With r2SCAN+rVV10, we obtain for a substrate-free Hf₀.₅Zr₀.₅O₂ film with a thickness of 6 cation layers, cut parallel to the (100) plane of the polar Pca21 crystal (polar axis c, Hf and Zr in alternate planes, 1×2 cell, bare, doped with 1 Ta for Hf and 1 N for O per 51 Å² cell, dopants in the second cation layer at the face with the lower vacuum level before doping) (remark: not checked against measurements; the doped film is only metastable) a shortest d(Ta–N) of 1.94 Å and an average change in bond vectors far from the dopants of 0.01 Å.